## Co2S [Cmcm], at 6 GPa
vdW-DF2 results
cell volume per atom: 14 A^3/atom

## InGaAs2 [Cmmm]
LDA results
density of states N(E) averaged over approximately E_F ± 0.2 eV: 0.504 states/eV per atom

## Ni3Al5 [C2/m], +3% biaxial strain in the (001) plane
v2-sregTM results
density of states N(E) averaged over approximately E_F ± 0.2 eV: 0.329 states/eV per atom

## LaPdAs [P-6m2]
GW (G0W0@PBEsol) results
computed band gap: 0.0 eV

## Ti2VSSe5 [P3m1]
rev-vdW-DF2 results
cell volume per atom: 20 A^3/atom

## CaCd5As4 [P-3m1]
PBEsol results
formation energy from the elements: -0.3 eV per atom

## cubic Laves phase Au2Pb, -1% biaxial strain in the (001) plane
PBEsol results
wavenumber of the lowest-lying optical phonon at the Brillouin zone centre (negative if imaginary): -28.79 cm-1

## SrPd2In [Pmma], -2% biaxial strain in the (001) plane
rMS-RPBEl results
density of states N(E) averaged over approximately E_F ± 0.2 eV: 0.420 states/eV per atom

## Ca3YTe4 [Cmmm]
PBEsol results
wavenumber of the lowest-lying optical phonon at the Brillouin zone centre (negative if imaginary): 55.68 cm-1

## C8H6Cl4 [P-1]
rVV10 results
computed lowest direct band-gap energy E_dir: 3.244 eV

## AgInAl5 [P4/mmm]
PET-MAD-S 1.6 (machine-learned potential) results
G_VRH: 16.34 GPa
Young's modulus (Voigt–Reuss–Hill average): 45.48 GPa
C11: 106.7 GPa
C12: 57.11 GPa
C13: 51.42 GPa
C33: 99.27 GPa

## Sr2Au6In [Fm-3m], at 1 GPa
PBEsol results
remark: doubtful
density of states N(E) averaged over approximately E_F ± 0.2 eV: 0.252 states/eV per atom

## TiRu7 [Fm-3m]
RPA@r2SCAN results
formation energy from the elements: -0.1 eV per atom

## CrRh [Pm-3m]
WC results
remark: doubtful: it includes the strain energy of another functional's geometry
formation energy from the elements: 0.2 eV per atom

## Zr4C2SbS [P-6m2]
WC results
density of states N(E) averaged over approximately E_F ± 0.2 eV: 0.373 states/eV per atom

## W2CoPt [Pmmm]
MACE-MPA-0 (machine-learned potential) results
remark: without LO-TO splitting
ω_max(Γ): 199 cm-1